CuHV₂O₆ [#146] by DFT (PBEsol) -> mean electron effective mass 1.17 electron masses
Ga₂YLaO₆ [#123], under 12 GPa pressure by DFT (PBE) -> calculated smallest direct gap 3.119 eV
CuCdF₄ [#123] by DFT (LDA) (remark: not the ground state) -> net magnetic moment 0.00 μB per atom
GeSi₅N₈ [#82], +2% isotropic strain within the (110) plane by DFT (PBE) -> mean electron effective mass 0.57 electron masses
Mg₃CdS₂Se₂ [#35], ε_biax = +1.5% in the (001) plane, all other strains zero by PET-OMAD-S (machine-learned potential) -> energy relative to the unstrained cell 3.741 meV/atom, mean in-plane stress, positive in tension 1.558 GPa
rhombohedral TiBaO₃ [#160] by DFT (PBEsol) (remark: doubtful) -> hole mass (harmonic mean over directions) 1.191 m_e
Zn₂SeTe [#6] by DFT (PBEsol) -> lattice constant a 7.148 Å, lattice constant b 4.142 Å, lattice constant c 10.12 Å, density 5.609 g/cm³, mean distance to the nearest neighbour 2.502 Å
SiIn [#119] by DFT (LDA) -> density of states within about 0.2 eV of the Fermi level 0.449 states/eV per atom, mean Fermi velocity 10.88 10⁵ m/s
CoMn [#187], ε = +3% along [0001], all other strain components zero by LDA (VWN) -> calculated band gap 0.00 eV
In₂ZnS₄, 2D form by DFT (r2SCAN) (remark: without LO-TO splitting) -> highest zone-center phonon frequency 378 cm⁻¹
MnSiSb2 [P3m1] by DFT (LDA) -> density of states within about 0.2 eV of the Fermi level 0.580 states/eV per atom, mean Fermi velocity 3.459 10⁵ m/s, spin polarisation near the Fermi level -46.30 %, largest spin moment on one atom 3.097 μB
ZnPr₂O₄ [#139] by DFT (PBEsol) -> volume 13.3 Å³ per atom